Calculated properties

- tetragonal Ag₂CeSi₂(110) surface in I4/mmm: r²SCAN workfunction 3.8 eV
- trigonal ordered Cd₀.₂₅Zn₀.₇₅O in P3m1: HSE06 magnetic moment per atom 0.0 μB per atom
- Sc2SeS2 in C2/m, temperature: 300, bands: hse06, carriers: holes, doping: 19: AMSET (r²SCAN's bands fitted to HSE06's, with spin-orbit coupling) AMSET hole drift mobility at room temperature 99.5 cm2/V·s, μ_h (AMSET, 300 K, second-best axis) 77 cm2/V·s, fraction of hole scattering due to polar phonons in the pure crystal at room temperature 99 %, inverse hole lifetime due to polar phonons in the impurity-free crystal at room temperature 42.5 per ps, μ_p from AMSET at room temperature and 10¹⁹ holes/cm³ 104 cm2/V·s, hole conductivity σ_p from AMSET (10¹⁹ holes/cm³, 300 K) 166 S/cm
- geikielite (MgTiO3) in R-3: Boltzmann equation in r²SCAN+rVV10 fraction of the phonon thermal conductivity carried by interband tunneling at room temperature (r2SCAN BTE) 4.19 %, lattice thermal conductivity anisotropy ratio κ_max/κ_min at room temperature (BTE, r2SCAN) 1.08, minimum over directions of the lattice thermal conductivity κ_l at room temperature from r2SCAN Boltzmann transport 12.35 W m⁻¹ K⁻¹, mean relative phonon linewidth at room temperature (BTE, r2SCAN) 1.64 %, direction-averaged lattice thermal conductivity κ_L at room temperature from dispersion-corrected r2SCAN 13.0 W m⁻¹ K⁻¹; vs observed: thermal conductivity = 6.7 W/(m K) (ceramic, 298 K, 1.7% porosity)
- K2Ti2O5 in C2/m: a fit to the RPA's screening (on r²SCAN's bands) inverse screening length 1.35 Å⁻¹
- YScV2O8 in I-4m2: r²SCAN+U volumetric mass density 4.02 g cm⁻³, energy relative to competing phases 17 meV atom⁻¹
- hexagonal Mn₃Nb₂Ni in P6₃/mmc: r²SCAN magnetic moment per atom 0.0 μB per atom
- Mg2Cd3TeS4 in I-4m2: AMSET without the carriers' screening of phonons (r²SCAN's bands fitted to HSE06's, with spin-orbit coupling) fraction of hole scattering due to polar phonons in the pure crystal at 600 K 83 %, p-type power factor anisotropy at 600 K (AMSET, best-axis peak over worst-axis value at the same doping) 1000, (S²σ)_max for hole doping along the highest-PF axis (AMSET, T = 600 K) 18.9 μW/(cm K²), hole conductivity σ_p from AMSET (10¹⁹ holes/cm³, 600 K) 10 S/cm, μ_p from AMSET at 600 K and 10¹⁹ holes/cm³ 6 cm2/V·s